First-principles data

zinc-blende GaBi (F-43m), (110) surface by r²SCAN+rVV10 → surface energy γ 0.53 J m⁻²
I-42m Cu2ZnGeS4(001)/Pna2_1 ZnGeN2(010) stack by r²SCAN+rVV10 with HSE06 band edges → valence band lineup (Cu2ZnGeS4 measured from ZnGeN2) 0.714 eV, conduction band lineup (Cu2ZnGeS4 measured from ZnGeN2) -0.889 eV
In0.75Ga0.25As0.4375P0.5625–In0.75Ga0.25As0.6875P0.3125 heterointerface, pseudomorphic on InP(001) by HSE06 + SOC → conduction band lineup (In0.75Ga0.25As0.6875P0.3125 measured from In0.75Ga0.25As0.4375P0.5625) -0.119 eV, valence band lineup (In0.75Ga0.25As0.4375P0.5625 measured from In0.75Ga0.25As0.6875P0.3125) -0.124 eV, calculated band gap Eg of In0.75Ga0.25As0.4375P0.5625 0.999 eV, calculated band gap Eg of In0.75Ga0.25As0.6875P0.3125 0.756 eV
La3Cu4Si4 (Immm) by r2SCAN → shear modulus G 59 GPa, Young's modulus E 148 GPa
LaOI/PdSe2 vdW heterojunction by r²SCAN+rVV10 → Eb 11.4 meV Å⁻², interface spacing 3.51 Å, dipole-induced potential step at the interface -0.113 eV
P63/mmc Ti2AlN(0001) on R3m InSe(0001) by r²SCAN+rVV10 → d_min (film–substrate) 2.45 Å, interfacial dipole shift -0.188 eV
Fm-3m Cu(111) on Fd-3m Si(110), fit 4 by r²SCAN+rVV10 (remark: this method failed a lab check: work of separation) → interfacial work of separation 2.85 J m⁻²
Im-3m Ta(110) with a P6_3/mmc Zn(0001) overlayer, lattice match 2 by r²SCAN+rVV10 → interfacial work of separation 3.29 J m⁻², d_min (film–substrate) 2.74 Å, ΔΦ (Zn relative to Ta) -0.586 eV
BN on arsenene by r²SCAN+rVV10 with HSE06 band edges (remark: this method failed a lab check: barrier for holes) → valence band lineup (arsenene measured from BN) 1.09 eV
Pm-3m PrMg(110) on 4H SiC(11-20) by r²SCAN+rVV10 with HSE06 band edges (remark: this method failed a lab check: a barrier's change between two metals on one substrate; 4f levels left out) → n-SBH 1.80 eV, p-SBH 1.34 eV
F-43m NbRuSb(100) on Ibam SiSe2(010) by r²SCAN+rVV10 with HSE06 band edges → valence band lineup (NbRuSb measured from SiSe2) 1.06 eV, conduction band lineup (NbRuSb measured from SiSe2) -0.606 eV
Fm-3m TiN(100) on Pmmn Cu3Al(021), fit 2 by r²SCAN+rVV10 → interfacial work of separation 1.61 J m⁻², d_min (film–substrate) 2.08 Å, ΔΦ (TiN relative to Cu3Al) -1.95 eV
P4_2/mnm SnO2(100) with a Fd-3m ScNi2(111) overlayer, lattice match 3 by r²SCAN+rVV10 (remark: this method failed a lab check: work of separation) → interfacial work of separation 4.15 J m⁻²
Fm-3m Au(111) on C2/c ZrMo2O8(20-1) by r²SCAN+rVV10 → d_min (film–substrate) 2.33 Å, interfacial dipole shift -0.420 eV
I41/amd Sn(110) on Pm-3n Nb3Te(110), fit 2 by r²SCAN+rVV10 → interfacial work of separation 3.61 J m⁻², d_min (film–substrate) 2.81 Å, ΔΦ (Sn relative to Nb3Te) 0.798 eV
P-4m2 InGaAs2(112) [zincblende (110)] with a R-3 CaSnO3(01-12) overlayer by r²SCAN+rVV10 → interfacial work of separation 0.748 J m⁻², d_min (film–substrate) 1.92 Å, interfacial dipole shift -0.992 eV